Computed values

| crystal | symmetry | case | functional | remark | result |
|---|---|---|---|---|---|
| MoN | Pnma | Au on N's site | r²SCAN | - | Au Bader charge -0.84 e; magnetic moment on the Au atom 0 Bohr magnetons; V_rel 16.3 Å^3; shortest gold-molybdenum distance 2.44 angstrom; shortest gold-nitrogen distance 2.85 angstrom |
| Au_i in a-SiCN:H ([H] = 39 at.%) | - | q = 0, average of the lowest-energy sites of the cells | r²SCAN | the glass is a bond-switching model; charge or spin leaves the guest in some cells | q_Bader(Au) -0.36 e; total magnetic moment 1 Bohr magnetons |